{"formula": "MnCoO4", "sg": "No. 4", "xc": "rVV10+SOC", "remark": "doubtful", "density of states within about 0.4 eV of the Fermi energy [states/eV per atom]": 0.513, "highest spin moment of any atom [μB]": 2.668, "maximum absolute local orbital moment [μB]": 0.023}
{"formula": "CoFeBi2O8", "sg": "Cmmm", "case": "+0.75% biaxial strain in the (100) plane", "xc": "GGA-PBEsol", "density of states within about 0.4 eV of the Fermi energy [states/eV per atom]": 0.473, "spin polarization ratio near the Fermi energy [%]": -48.47, "highest spin moment of any atom [μB]": 2.000, "strain energy [meV atom⁻¹]": 0.972, "average in-plane stress (tensile positive) [GPa]": 2.361}
{"formula": "Ru2PdNiSiGe3", "sg": "No. 1", "case": "P1-type order, 17% pairs of dissimilar atoms", "xc": "HSE", "density of states within about 0.4 eV of the Fermi energy [states/eV per atom]": 0.215}
{"formula": "Y2Ni6AlTl3", "sg": "No. 12", "case": "+2% (100) biaxial strain", "xc": "MS0", "density of states within about 0.4 eV of the Fermi energy [states/eV per atom]": 0.822}
{"formula": "ZrAlFe3Co", "sg": "R3m", "xc": "r²SCAN", "remark": "not the ground state; doubtful", "density of states within about 0.4 eV of the Fermi energy [states/eV per atom]": 0.839, "highest spin moment of any atom [μB]": 2.233}
{"formula": "Ta2WVTe8", "sg": "No. 156", "xc": "rev-vdW-DF2", "remark": "doubtful", "density of states within about 0.4 eV of the Fermi energy [states/eV per atom]": 0.560, "spin polarization ratio near the Fermi energy [%]": -5.24}
{"formula": "cobalt", "sg": "No. 63", "case": "NM calculation", "xc": "GGA-PBEsol", "density of states within about 0.4 eV of the Fermi energy [states/eV per atom]": 2.453, "relative energy (reference: run with ferromagnetic initial moments) [meV per Co atom]": 181.2}
{"formula": "SrRu2GeAs", "sg": "No. 42", "case": "I4mm ordered phase", "xc": "rSCAN", "density of states within about 0.4 eV of the Fermi energy [states/eV per atom]": 0.460}
{"formula": "HfPd", "sg": "No. 51", "xc": "HSE", "density of states within about 0.4 eV of the Fermi energy [states/eV per atom]": 0.542}
{"formula": "CoAuAgIn", "sg": "I-4m2", "case": "at 6 GPa", "xc": "AM05", "density of states within about 0.4 eV of the Fermi energy [states/eV per atom]": 0.786, "highest spin moment of any atom [μB]": 1.060}
{"formula": "ordered TiS1.5Se0.5", "sg": "No. 12", "xc": "rev-vdW-DF2", "density of states within about 0.4 eV of the Fermi energy [states/eV per atom]": 0.300}
{"formula": "Ti4InO3", "sg": "No. 194", "xc": "SCAN", "density of states within about 0.4 eV of the Fermi energy [states/eV per atom]": 0.552}
{"formula": "Ti2Ta2Se7Te", "sg": "No. 6", "case": "-2% (001) biaxial strain", "xc": "rev-vdW-DF2", "density of states within about 0.4 eV of the Fermi energy [states/eV per atom]": 0.474, "strain energy [meV atom⁻¹]": 8.243, "average in-plane stress (tensile positive) [GPa]": -2.737}
{"formula": "Ir6GaAl5", "sg": "Cmmm", "case": "on the lattice of Co6GaAl5", "xc": "AM05", "density of states within about 0.4 eV of the Fermi energy [states/eV per atom]": 0.234}
{"formula": "Co4Pt", "sg": "No. 87", "case": "parallel spins", "xc": "PBEsol+SOC", "density of states within about 0.4 eV of the Fermi energy [states/eV per atom]": 1.197, "highest spin moment of any atom [μB]": 1.627, "maximum absolute local orbital moment [μB]": 0.067}
{"formula": "ordered GeSe0.5S1.5", "sg": "No. 26", "xc": "SG4", "density of states within about 0.4 eV of the Fermi energy [states/eV per atom]": 0.097}
{"formula": "Ni6Cu5Al", "sg": "No. 71", "case": "+2% axial strain in the [010] direction", "xc": "EV93", "density of states within about 0.4 eV of the Fermi energy [states/eV per atom]": 1.106}
{"formula": "C6H14AgN4O12", "sg": "No. 2", "xc": "vdW-DF3-opt2", "remark": "doubtful: the average over energy may be far from the value at the Fermi level itself, and can even change the other way", "density of states within about 0.4 eV of the Fermi energy [states/eV per atom]": 0.093}
{"formula": "Zr3TiPd12", "sg": "P-3m1", "xc": "r²SCAN+D3(BJ)-ATM", "density of states within about 0.4 eV of the Fermi energy [states/eV per atom]": 0.252}
{"formula": "MoGeO4", "sg": "No. 113", "xc": "PBEsol+SOC", "density of states within about 0.4 eV of the Fermi energy [states/eV per atom]": 0.343, "highest spin moment of any atom [μB]": 1.398, "maximum absolute local orbital moment [μB]": 0.054}
{"formula": "Ge7Si6C", "sg": "No. 160", "xc": "GFN1-xTB (tight binding)", "density of states within about 0.4 eV of the Fermi energy [states/eV per atom]": 0.098}
{"formula": "Ti6MoAl5", "sg": "No. 65", "xc": "optPBE-vdW", "density of states within about 0.4 eV of the Fermi energy [states/eV per atom]": 0.949}
{"formula": "HfNb3In2", "sg": "No. 1", "case": "-2% (001) biaxial strain", "xc": "HSE12+SOC", "density of states within about 0.4 eV of the Fermi energy [states/eV per atom]": 0.483}
{"formula": "Mn3B", "sg": "No. 62", "xc": "SCAN", "density of states within about 0.4 eV of the Fermi energy [states/eV per atom]": 0.546, "spin polarization ratio near the Fermi energy [%]": -29.65, "highest spin moment of any atom [μB]": 3.387}